First-principles data

Q: What does rev-vdW-DF2 give for the band of the rock of CH3 bonded to Si (mixed with the antisymmetric Si-C stretch of CH3 bonded to Si; the 2nd highest in wavenumber of 3 such; 2 modes per cell) at the reacting site before the step O-SiMe3* + BCl3 → O-BCl2* + SiMe3Cl (earlier: SiMe3(NMe2) binds at O-H and loses NMe2 as HNMe2) on hydroxylated α-cristobalite SiO2(101) (single silanols, 4.9 OH/nm²) (cell area 1.6 nm²) (remark: not checked against measurements)?
A: The IR intensity per cell with the field normal to the surface is 0.4 km/mol.